First-principles data

Task: estimate the hybrid DFT (HSE06) result for an O vacancy with added H near the interface of SiO2 on 4H-SiC(11-20) (0.6 Å into the amorphous SiO2 from interface 1) (remark: one site in one model; the passivant doesn't stay bonded at the defect; this method missed its lab check).
Answer: isotropic Si-29 hyperfine coupling of the atom with the most spin (charge state +2) -178.3 MHz

Task: estimate the hybrid DFT (HSE06) result for an O vacancy near the interface of SiO2 on Si(001) (3.1 Å into the amorphous SiO2 from interface 2, at a site bonded to 2 Si) (remark: one site in one model; the defect moves or rebonds away from this site; this method missed its lab check).
Answer: isotropic Si-29 hyperfine coupling of the atom with the most spin (charge state -1) -1212.4 MHz

Task: estimate the hybrid DFT (HSE06) result for a Si vacancy with added 2 H near the interface of Si3N4 on Si(001) (d_int = 3.8 Å (in Si, from interface #1)) (remark: one site in one model; this method missed its lab check).
Answer: isotropic Si-29 hyperfine coupling of the atom with the most spin (charge state +1) -273.4 MHz